Calculated properties

formula & case & method & remark & E_TS relative to the gas-phase reactant [eV] \\
\hline
MoOBr4* dissociation to MoBr4* + O* at the (111) surface of molybdenum & - & optB88-vdW//rev-vdW-DF2 & the same calculation in rev-vdW-DF2 missed its lab check; only an estimate, as no saddle converged; a reactant or product has no intact minimum & -7.02 \\
reaction Ru(C6H6)(chd)* → Ru(chd)* + C6H6* on Ru(0001) precovered with 10.1 H per nm² & 1.59 nm² cell, chd: 1,3-cyclohexadiene & optB88-vdW//rev-vdW-DF2 & the same calculation in rev-vdW-DF2 missed its lab check on clean surfaces' barriers; the search may have missed a lower arrangement of the layer; the path may rise further; any barrier to entering the layer is left out; only an estimate, as no saddle converged & -0.62 \\
RhCl(PF3)2(a) → RhCl(PF3)(a) + PF3(a) on silicon-precovered rhodium (111) at 10.2 Si nm⁻² & slab cell with a surface area of 1.57 nm² & r²SCAN+rVV10//rev-vdW-DF2 & the same calculation in rev-vdW-DF2 missed its lab check on clean surfaces' barriers; the surface itself rearranges; only an estimate, as no saddle converged; the slab's lower magnetic state isn't used & -3.68 \\